Simulation summary

At the DFT-HSE06 level, RbKCu4Cl4I2 (Pm) shows a density of 3.799 g/cm³, a mean distance to the nearest neighbour of 2.560 Å, a lattice constant a of 7.392 Å, a lattice constant b of 5.452 Å, a lattice constant c of 9.031 Å and a β of the conventional cell of 111.6 °.
At the DFT-PBEsol level, MoCo4Pt (F-43m, no. 216) (biaxial ε∥ = +3%, (001) plane) shows a density of 12.15 g/cm³, a mean distance to the nearest neighbour of 2.432 Å, a shortest distance from Mo to its first shell of neighbours of 2.663 Å, a longest distance from Mo to its first shell of neighbours of 2.861 Å and a strain normal to the (001) plane of -2.273 %.
According to rVV10, VW3Se5Te3 (P3m1, no. 156) has a density of 8.227 g/cm³, a mean distance to the nearest neighbour of 2.619 Å, a lattice constant a of 3.465 Å, a lattice constant c of 26.79 Å and a mean distance from the W site to its 6 nearest neighbours of 2.658 Å.
At the DFT-r2SCAN level, YRuAu (Imma, no. 74) shows a density of 11.22 g/cm³, a mean distance to the nearest neighbour of 2.813 Å, a lattice constant a of 5.206 Å and a lattice constant c of 7.915 Å.
At the DFT-r2SCAN level, InAl3SbAs3 (Pmm2, no. 25) shows a density of 4.367 g/cm³, a mean distance to the nearest neighbour of 2.523 Å, a lattice constant a of 4.177 Å, a lattice constant b of 4.178 Å, a lattice constant c of 11.82 Å and a mean distance from the Sb site to its 4 nearest neighbours of 2.634 Å.
According to DFT-r2SCAN, HgGaSbS (R3m, no. 160) has a density of 6.383 g/cm³, a mean distance to the nearest neighbour of 2.476 Å, a lattice constant a of 4.286 Å, a lattice constant c of 20.80 Å and a mean distance from the S site to its 4 nearest neighbours of 2.588 Å.
According to DFT-r2SCAN, Rb2K2Zn2SiGe (Cm, no. 8) (ordered Cm structure with 50% unlike-atom pairs) has a density of 3.057 g/cm³, a mean distance to the nearest neighbour of 2.975 Å, a lattice constant a of 14.70 Å, a lattice constant b of 10.69 Å, a lattice constant c of 10.02 Å and a β of the conventional cell of 96.19 °.
At the DFT-r2SCAN level, RbCoGaF6 (P-31m, no. 162) shows a density of 3.637 g/cm³, a mean distance to the nearest neighbour of 2.048 Å, a lattice constant a of 5.329 Å and a lattice constant c of 12.18 Å.
At the DFT-r2SCAN level, Ge3Si3N8 (R3) shows a density of 4.724 g/cm³, a mean distance to the nearest neighbour of 1.761 Å, a lattice constant a of 9.366 Å, a lattice constant c of 5.749 Å and a mean distance from the Ge site to its 4 nearest neighbours of 1.833 Å.
At the DFT-r2SCAN level, HfNiGe (P21/m) shows a density of 11.40 g/cm³, a mean distance to the nearest neighbour of 2.515 Å, a lattice constant a of 6.401 Å, a lattice constant b of 3.865 Å, a lattice constant c of 10.95 Å and a β of the conventional cell of 90.07 °.
According to DFT-PBEsol, Cd2Be4Se3Te3 (P3m1, no. 156) has a density of 5.280 g/cm³, a mean distance to the nearest neighbour of 2.379 Å, a lattice constant a of 3.994 Å, a lattice constant c of 20.05 Å and a mean distance from the Be site to its 4 nearest neighbours of 2.389 Å.
At the DFT-r2SCAN level, FePdSb (P4/nmm) shows a density of 9.207 g/cm³, a mean distance to the nearest neighbour of 2.750 Å, a lattice constant a of 3.912 Å, a lattice constant c of 6.695 Å and a mean distance from the Sb site to its 5 nearest neighbours of 2.767 Å.